Simulation summary

According to r2SCAN+rVV10, the reaction Si-N + H2S → Si-SH + H-N of one molecule with one Si-N bond in amorphous SiOCN network in which 11% of the atoms are hydrogen (simulation cell Si40O40N18C10H14) (in the product, for one typical 1.74 Å Si–N bond, with the attacked Si bonded to 2 O and 2 N and the leaving N to 3 Si at 107° and 124° to the bond) (remark: the glass is a bond-switching model) has a Si–N distance for the scissile bond (attacked to departing atom) of 2.76 Å, a Si(attacked)–S(molecule) distance of 2.18 Å, a distance of the transferred hydrogen atom from the molecule's sulfur atom of 2.22 Å and a N(leaving)–H(transferred) distance of 1.02 Å.